crystal; space group; system; method; remark; result
InCuPd; P6̄m2; -; r2SCAN+rVV10; -; electronic density of states near the Fermi level (within about 0.4 eV) 0.321 states/eV per atom
SnIn₇Pt₄Rh₂; Pm; -; DFT-PBEsol; -; electronic density of states near the Fermi level (within about 0.4 eV) 0.494 states/eV per atom
VSe₂; P3̄m1; FM; vdW-DF-C09; -; "electronic density of states near the Fermi level (within about 0.4 eV) 0.637 states/eV per atom; spin polarisation of the electronic states near the Fermi level 7.45 %; maximum local spin moment 0.586 Bohr magnetons"
In₄Cu₉; P4̄3m; -; DFT-r2SCAN; -; electronic density of states near the Fermi level (within about 0.4 eV) 0.183 states/eV per atom
Ni₂MgTe₃; P6₃22; -0.8% isotropic strain within the (0001) plane; MGGAC; -; electronic density of states near the Fermi level (within about 0.4 eV) 0.568 states/eV per atom
CuSc₆TeSe; P6̄2m; -; DFT (LDA); -; electronic density of states near the Fermi level (within about 0.4 eV) 1.173 states/eV per atom
U₃O₈; Cmmm; -; WC; doubtful; "electronic density of states near the Fermi level (within about 0.4 eV) 0.824 states/eV per atom; spin polarisation of the electronic states near the Fermi level 70.94 %"
MnRu2Li; R-3m; at 12 GPa; TASK; -; "electronic density of states near the Fermi level (within about 0.4 eV) 0.862 states/eV per atom; maximum local spin moment 2.809 Bohr magnetons"